* Mn2Co4GaSn (R-3m): r2SCAN bulk modulus 175 GPa
* CaBiO₃ (C2/c, No. 15): r2SCAN bulk modulus 121 GPa
* Zr₄Ga₃Al (Pmm2, No. 25): r2SCAN bulk modulus 119 GPa
* Sc₃MgFe₂ (P4/mmm, No. 123): r2SCAN bulk modulus 66 GPa